DFT (r2SCAN) run on Y4GaN3 (space group P63/mmc, hexagonal) finished: electronic density of states near the Fermi level (within about 0.4 eV) = 0.237 states/eV per atom
HSEsol run on Sr3Bi2 (space group P-3m1) finished: computed minimum direct band gap = 0.584 eV
DFT (r2SCAN) run on L12 AgCu3 (space group Pm-3m), neutral Ag-on-Cu antisite, 32-atom cell, Ag-rich finished: formation enthalpy = 0.4 eV
DFT (r2SCAN) run on Ba3Ga2Si2 (space group C2/m, monoclinic), Ge replacing Si (Ge_Si), site fraction 1/10 finished: substitution energy = -0.4 eV